Computed values

Formula, Space group, System, Functional, Remark, Result
La₃Se₄, "I-43d, No. 220", "iodine atom occupying a selenium lattice site, 1 out of 16", r²SCAN, -, density of states within about 0.4 eV of the Fermi level 0.713 states/eV per atom
Ge₂SbS₃, "P-1, No. 2", -, r2SCAN+rVV10, -, density of states within about 0.4 eV of the Fermi level 0.185 states/eV per atom
PdNi₂Ge₂, "P1, No. 1", "indium atom occupying a palladium lattice site (12-fold site), 1 out of 6", PBEsol, -, density of states within about 0.4 eV of the Fermi level 0.442 states/eV per atom
YPdAl₅, "P4/mmm, No. 123", "neutral nitrogen interstitial, supercell of 28 atoms", HSE06, -, density of states within about 0.4 eV of the Fermi level 0.237 states/eV per atom
Sc4AgAuHgAl, C2/m, -, PBEsol, -, density of states within about 0.4 eV of the Fermi level 0.858 states/eV per atom; highest zone-centre vibration of the computed cell 295.0 cm⁻¹; energy of mixing from Sc4Ag2HgAl and Sc4Au2HgAl in the R-3m structure -2.597 meV/atom
Hf₃Cu₂Al₇, "C2/m, No. 12", -, r²SCAN, -, density of states within about 0.4 eV of the Fermi level 0.331 states/eV per atom
La5CoAu2, Pbam, -, HSE06, -, density of states within about 0.4 eV of the Fermi level 0.827 states/eV per atom
TiIrSi, "P31m, No. 157", -, rev-vdW-DF2, -, density of states within about 0.4 eV of the Fermi level 0.667 states/eV per atom
Co₅Al₆, "C2/m, No. 12", "iron atom occupying a cobalt lattice site (14-fold site), 1 out of 15", optB86b-vdW, -, density of states within about 0.4 eV of the Fermi level 0.481 states/eV per atom
Ca₂Ir₄InGe₃, "C222, No. 21", -, BEEF-vdW, -, density of states within about 0.4 eV of the Fermi level 0.426 states/eV per atom
hP12-WB2, P63/mmc, "Ga substituting for W, 1 in 16", PBEsol, -, density of states within about 0.4 eV of the Fermi level 0.273 states/eV per atom
Ca₅Ge₃, "I4/mcm, No. 140", "neutral calcium-site vacancy (5-fold site), supercell of 32 atoms", LDA, "doubtful: the average over energy may be far from the value at the Fermi level itself, and can even change the other way", density of states within about 0.4 eV of the Fermi level 0.549 states/eV per atom
Y₂AgSn, "P4/mmm, No. 123", "gold atom occupying a silver lattice site, 1 out of 8", HISS, -, density of states within about 0.4 eV of the Fermi level 0.558 states/eV per atom
V₂CuAl, "P4/mmm, No. 123", "neutral antisite aluminum on the copper sublattice, supercell of 32 atoms", r²SCAN, -, density of states within about 0.4 eV of the Fermi level 0.707 states/eV per atom
ScZrN, "P3m1, No. 156", "carbon atom occupying a nitrogen lattice site, 1 out of 9", PBEsol, -, density of states within about 0.4 eV of the Fermi level 0.760 states/eV per atom
Zr2Cu2GeSiSb2, P-4m2, -, HSE06, -, density of states within about 0.4 eV of the Fermi level 0.174 states/eV per atom
alpha-MoB2, P6/mmm, "Pd substituting for Mo, 6.25% Pd", PBEsol, -, density of states within about 0.4 eV of the Fermi level 0.448 states/eV per atom
LaPd8Cu4, C2/m, "neutral Pd interstitial, 26-atom cell", rev-vdW-DF2, -, density of states within about 0.4 eV of the Fermi level 0.682 states/eV per atom
Rh₂InP, "Pmmn, No. 59", "neutral antisite rhodium on the indium sublattice, supercell of 32 atoms", optPBE-vdW, -, density of states within about 0.4 eV of the Fermi level 0.443 states/eV per atom
MoP2, Cmc21, -, HSE06, -, density of states within about 0.4 eV of the Fermi level 0.122 states/eV per atom
Hf₃Zn₃N, "Fd-3m, No. 227", "sulfur atom occupying a nitrogen lattice site, 1 out of 4", r²SCAN, -, density of states within about 0.4 eV of the Fermi level 0.532 states/eV per atom
α′-Ag₃In, "Pm-3m, No. 221", "bismuth atom occupying an indium lattice site, 1 out of 8", HSE06, doubtful, density of states within about 0.4 eV of the Fermi level 0.289 states/eV per atom
Sr₅Ga₂Bi, "Fmmm, No. 69", "aluminum atom occupying a gallium lattice site, 1 out of 8", HISS, -, density of states within about 0.4 eV of the Fermi level 0.681 states/eV per atom
SrPtGe, "P2₁3, No. 198", -, HISS, -, density of states within about 0.4 eV of the Fermi level 0.184 states/eV per atom